Computed values

With PET-OMAD-S (machine-learned potential), we obtain for SiPb (space group P63/mmc) an energy relative to the I-4m2 structure of 35.79 meV/atom.
With r2SCAN meta-GGA, we obtain for SiGe (space group P63/mmc) (remark: doubtful: it includes the strain energy of another functional's geometry) an energy relative to the I-4m2 structure of 22.93 meV/atom.
Calculations on SnGe (space group F-43m) with DFT (PBEsol) yield an energy relative to the I-4m2 structure of -70.92 meV/atom.
With PET-MAD-S 1.6 (machine-learned potential), we obtain for SiIn (space group Pm-3m) an energy relative to the I-4m2 structure of 140.7 meV/atom.
With rev-vdW-DF2, we obtain for SnSi2 (space group Fm-3m) (remark: doubtful: it includes the strain energy of another functional's geometry) an energy relative to the I-4m2 structure of 587.2 meV/atom.